Simulation summary

* substitutional Hf on the Ni site in amorphous Ni50Ta50, arithmetic mean over sites: r²SCAN (remark: a learned potential made the glass) Bader charge of Hf 1.11 e, Bader volume of Hf 13.8 Å³, magnetic moment of Hf 0 μB, distance from Hf to its nearest atom 2.45 Å